Calculated properties

Compound; Symmetry; Method; Number of 5p electrons per barium atom in filled states; Centroid of the occupied Ba 5p PDOS (EF = 0) [eV]; Number of 5d electrons per gold atom in filled states; Centroid of the occupied Au 5d PDOS (EF = 0) [eV]; Number of 4s electrons per germanium atom in filled states; Centroid of the occupied Ge 4s PDOS (EF = 0) [eV]
barium gold germanide BaAu4Ge12; Im-3; r2SCAN; 5.9; -13.58; 9.4; -5.49; 1.5; -8.24